DFT results

aluminum at the asymmetric Σ9 (111)/(-1-15)[1-10] tilt boundary in face-centered cubic copper, substitutional at the most open Cu site, one solute per 1.00 nm² / r²SCAN (remark: this method missed its lab check) / segregation energy ΔE_seg from a bulk Cu substitutional site (negative if bound) -0.16 eV